First-principles data

| crystal | space group | system | method | remark | result |
|---|---|---|---|---|---|
| PdAs2 | Pa-3 | - | optB88-vdW | - | density of electronic states g(E) within roughly 0.4 eV on either side of the Fermi level 0.299 states/eV per atom |
| gallium monosulfide | - | two-dimensional (2D) nanosheet | PBEsol | - | conduction band minimum below the vacuum level 3.8 eV |
| wurtzite aluminium phosphide(10-10) slab | P63mc | 16.6 Å thick film | LDA | - | conduction band minimum below the vacuum level 4.1 eV |
| InScCS | P3m1 | neutral missing indium atom, cell size N_atoms = 36 | PBEsol | - | net spin magnetic moment per cell 0.992 μ_B; maximum site-projected spin moment 0.118 μ_B |
| ZrHf2C3(001) slab | Immm | 4.9 Å thick film | r2SCAN | doubtful: it includes the strain energy of another functional's geometry | surface energy γ 4.0 J/m² |
| ordered Mg0.75Zn0.125Cd0.125S | P-1 | - | PBEsol | doubtful: it relaxed to a cell whose proportions differ from the given one's by over 8% | ΔEf -1.2 eV per atom |
| ordered Ge0.8125Si0.1875 | Cm | neutral interstitial hydrogen, cell size N_atoms = 32 | PBEsol | - | maximum host-atom displacement Δr_max 0.668 angstrom |
| TiPdSi2 | P21/m | (010) surface, 7.1 Å film | PBE | - | electron work function 4.5 eV |